DFT results

| crystal | space group | case | theory | remark | calculated E_g^dir [eV] |
|---|---|---|---|---|---|
| BiSb3Se3Te3 | R3m, no. 160 | +2.4% (001) biaxial strain | HSE06 hybrid DFT | doubtful: the step to a band edge, which was taken from another method's bands, may not hold here | 0.176 |